DFT results

r2SCAN+rVV10 gives EuLuAgTe3 [No. 63] a spontaneous magnetization of 0.47 T.
r2SCAN predicts that TiFeRuIr [No. 216] has a spontaneous magnetization of 0.99 T and a spin polarization ratio at the Fermi level of -5 %.
r2SCAN+U+rVV10 predicts that CsPbFe2Cl8 [No. 2] has a spontaneous magnetization of 0.28 T and a spin polarization ratio at the Fermi level of -100 %.
r2SCAN predicts that FeNi3Ge [No. 15] has a spontaneous magnetization of 0.88 T and a spin polarization ratio at the Fermi level of -23 %.